DFT results

Experimentally, MnO (Fm-3m) has an ordered moment of 4.79 μB (for Mn). We ran GGA-PBEsol on MnO (P-62m) and found that its density of states within about 0.4 eV of the Fermi energy is 0.760 states/eV per atom and its maximum site-projected spin moment is 3.148 Bohr magnetons. We ran r2SCAN+rVV10 on a lead atom occupying a zirconium lattice site (PbZr) (14-fold site) in zirconium aluminum nitride (Zr₃AlN) (Cmcm, #63) (5.56% Pb doping) and found that its density of states within about 0.4 eV of the Fermi energy is 0.554 states/eV per atom. We ran GGA-PBEsol on intermetallic SrZnGa (Imm2, #44) and found that its density of states within about 0.4 eV of the Fermi energy is 0.454 states/eV per atom. When Au substituting for Cu in NiCu2Al3 (P4/mmm) (1 in 8) is calculated with AM05, the density of states within about 0.4 eV of the Fermi energy is 0.237 states/eV per atom. When a cobalt atom occupying a rhodium lattice site (CoRh) in rhodium platinum germanide (RhPtGe) (F4̄3m, #216) (1 in every 8 substituted) is calculated with HSE, the density of states within about 0.4 eV of the Fermi energy is 0.298 states/eV per atom. We ran HSE on a neutral strontium interstitial (Srᵢ) in intermetallic Ba₂Sr₂Cu (P4/mmm, #123) (30-site supercell) (remark: doubtful: the cell, or its vacuum, may be too small for this result) and found that its density of states within about 0.4 eV of the Fermi energy is 1.047 states/eV per atom. We ran optB88-vdW on La2Ir2Al2Ga (C2/m) and found that its density of states within about 0.4 eV of the Fermi energy is 0.631 states/eV per atom and its mixing energy relative to La₂Ir₂Al₃ and La₂Ir₂Ga₃ in the C2/m structure is 7.869 meV/atom. When a neutral vacancy on the phosphorus sublattice (VP) in hafnium nickel phosphide (HfNiP) (Pnma, #62) (24-site supercell) is calculated with GGA-PBEsol, the density of states within about 0.4 eV of the Fermi energy is 0.507 states/eV per atom. We ran BLYP on a neutral gold antisite on the zinc site (AuZn) in intermetallic TiAuZn₂ (Fm3̄m, #225) (32-site supercell) and found that its density of states within about 0.4 eV of the Fermi energy is 0.763 states/eV per atom. When a neutral vacancy on the nitrogen sublattice (VN) (site 1 of 2) in zirconium nitride (Zr₃N₂) (R3m, #160) (35-site supercell) is calculated with HSE12s, the density of states within about 0.4 eV of the Fermi energy is 0.511 states/eV per atom. We ran GGA-PBEsol on Pb substituting for Ag in AgMnSnSe4 (Imma) (1 in 4) and found that its density of states within about 0.4 eV of the Fermi energy is 0.397 states/eV per atom, its spin polarization near the Fermi level is -2.18 %, its net spin magnetic moment per cell is 10.94 Bohr magnetons and its maximum site-projected spin moment is 3.075 Bohr magnetons. We ran DFT-LDA on niobium vanadium carbide (Nb₃V₃C₄) (Amm2, #38) and found that its density of states within about 0.4 eV of the Fermi energy is 0.518 states/eV per atom and its mixing energy relative to Nb₃C₂ and V₃C₂ in the P4/mbm structure is 149.9 meV/atom.